Simulation summary

We ran SevenNet-l3i5 (machine-learned potential) on HgMgSeTe (Cm, no. 8) (cell parameters taken from MnHgSeTe) (remark: doubtful) and found that its maximum zone-centre phonon frequency ω_max of the modelled cell is 259.2 cm⁻¹.
We ran AM05+SOC on TaRb2CsPo4 (I-42m, no. 121) and found that its computed direct band gap is 0.752 eV.
When MgScCuPt (P4mm) is calculated with LDA, the computed bandgap is 0.0 eV.
We ran SevenNet-0 (machine-learned potential) on Ca2YSbO6 (R3, no. 146) and found that its volume per atom is 14 Å³ per atom.
When Cu3AgPt2 (P4/mmm, no. 123) is calculated with r2SCAN, the cell parameter a is 2.793 Å, the unit-cell parameter c is 10.57 Å, the mass density is 13.88 g cm⁻³ and the average distance from each atom to its closest neighbor is 2.628 Å.
We ran LDA (VWN) on TaNb2Mn3 (P4/mmm) and found that its density of electronic states g(E) within roughly 0.2 eV on either side of the Fermi level is 0.354 states/eV per atom.
When MoVNb4 (P-3m1, no. 164) is calculated with MACE-MPA-0 (machine-learned potential), the lowest optical phonon frequency at Γ (imaginary shown as negative) is 140.8 cm⁻¹.
When PbK2SeSO8 (R3m, no. 160) is calculated with MACE-MPA-0 (machine-learned potential), the incompressibility is 30 GPa.
When ZnSc2GeO6 (R-3, no. 148) is calculated with PBEsol, the directionally averaged long-wavelength refractive index is 2.155 and the birefringence (n_e − n_o) is -0.115.
We ran PET-MAD-S 1.6 (machine-learned potential) on GaAl3O4 (P1, no. 1) (uniaxial strain ε = +2.4% along [001]) and found that its volume per atom is 15 Å³ per atom.
When CuRuZrSc (F-43m, no. 216) is calculated with mBEEF, the computed bandgap is 0.0 eV.
When Al2Au2SSe3 (C2, no. 5) is calculated with PBEsol, the computed direct band gap is 1.811 eV.
When Al3InAs3P (Pm, no. 6) is calculated with PET-MAD-S 1.6 (machine-learned potential), the lowest optical phonon frequency at Γ (imaginary shown as negative) is 56.66 cm⁻¹.
When InZnAgS3 (Cm, no. 8) is calculated with vdW-DF3-opt1, the m_e* is 0.09 mₑ.
When AlW2Nb3 (P4/mmm, no. 123) (cell parameters taken from V3W2Al) is calculated with HISS, the density of electronic states g(E) within roughly 0.2 eV on either side of the Fermi level is 0.341 states/eV per atom.
When Au2RhSc (P4/mmm, no. 123) is calculated with PBEsol, the ΔH_f is -0.7 eV/atom.